Compound, Space group, Case, Method, Remark, Result
"In-Ga-Zn oxide (amorphous, 3:1:2 metal atomic ratio)", -, "In atom (bonded to 6 O; to 5 O without the defect; 3.40 Å from the defect) at an O vacancy (charge +2; the missing O was bonded to 2 In and 1 Zn; nearest metals Zn at 2.0 Å, In at 2.3 Å, In at 2.6 Å, Ga at 3.2 Å and Zn at 3.3 Å)", HSE06 on r2SCAN geometries, "such values missed their lab check, which had only other elements; a learned potential made the glass", QCC C_Q for In-115 96 MHz
Ru, P6_3/mmc, "substrate-free layer, 2.99 nm thick, parallel to the (0001) plane, slab of 14 atomic layers, ordered N adlayer (7.9 atoms/nm²) on the top surface, 300 K, transport along [1-100]", PBEsol on rescaled r2SCAN geometries, not checked against measurements, "G_ball/W 51.1 G₀/nm; ballistic conductance per unit area 1.33 ×10¹⁵ S/m²; ballistic conductance per area normalized to the bulk value 0.942; conductivity ratio σ/σ_bulk assuming equal, constant relaxation times 0.720; G_bal/G_bal,clean along the same crystal direction 0.902"
"In-Ga-Zn oxide (amorphous, 2:1:2 metal atomic ratio)", -, "Ga atom (bonded to 5 O at 1.86 to 2.09 Å), quenched structure 1, no defects", r²SCAN, such values missed their lab check; a learned potential made the glass, nuclear quadrupole coupling constant C_Q of ⁷¹Ga 26.5 MHz; asymmetry parameter η of the electric field gradient tensor 0.19
HF-aided reaction of liquid water with Si(SiH3)3-Cl (a cluster model of silicon after a halogen etch) that breaks the Si-Cl bond, -, "associative pathway, 3 additional explicit waters, etchant concentration 1 mol/L", ωB97M-V/SMD//B3LYP-D4, this method missed its lab check; the vibrations don't confirm a saddle, "Gibbs free energy barrier at 25 °C (largest rise from the reactants or any preceding minimum) 34.6 kJ/mol; decadic logarithm of the Eyring–Polanyi rate per bond in s⁻¹ at 25 °C with etchant at 1 mol dm⁻³ 6.7; log_10 of the second-order transition-state theory rate constant per bond in M⁻¹ s⁻¹ (25 °C, dilute limit) 6.7"